First-principles data

We ran vdW-DF2 on C15 Laves phase CeIr2 and found that its magnetic moment is 0.00 μB/atom.